Calculated properties

Q: What does HSE06 give for Ra3Sr3S2O4 (P-1) (remark: doubtful: it includes the strain energy of another functional's geometry)?
A: The formation energy referenced to the R-3m phases of RaSrS2 and RaSrO2 is 102.1 meV/atom.

Q: What does LDA give for Ra3Sr3SO5 (Cm) (remark: doubtful: it includes the strain energy of another functional's geometry)?
A: The formation energy referenced to the R-3m phases of RaSrS2 and RaSrO2 is 53.63 meV/atom.